[r2SCANh] PbCs2Ge [I-42d]: net moment = 0.0 μB/atom
[r2SCANh] SrBeC2N4 [I4/mcm]: net moment = 0.0 μB/atom
[r2SCAN+rVV10] Mg2Bi2Te5 [P-3m1]: net moment = 0.0 μB/atom
[r2SCAN+rVV10] K10Cd4Si4O17 [R3c]: net moment = 0.0 μB/atom
[r2SCAN+rVV10] Bi4Ag3La3 [I-43d]: net moment = 0.0 μB/atom
[r²SCAN] Cu6Zn6Ge [I4/mmm]: net moment = 0.0 μB/atom
[r2SCAN+rVV10] NaInSb4 [C2/c]: net moment = 0.0 μB/atom
[r²SCAN] Ti4AlN5 [R-3m]: net moment = 0.0 μB/atom